formula	case	method	remark	core-level Hf 4f7/2 binding energy (from the vacuum level of the adsorbate-free surface, calibrated to one measured line) [eV]
aminated m-HfO2(001) with 3.8 bridging NH2/nm² and 3.8 bridging OH/nm²	surface Hf atom (bonded to 5 O and N, and to O of the adsorbate; 1.2 Å below the adsorbate-free surface's top heavy atom) beside intact adsorbed acetylacetone (enol), coverage 0.95 per nm²	HSE06 ΔSCF on r²SCAN+rVV10 geometries	its lab check passed, but had no case like this; the surface is metastable, as it has a lower form; its calibration, in a metal, may not carry over; at best metastable, as a reacted form is lower; less sure for a transition metal in a compound	20.74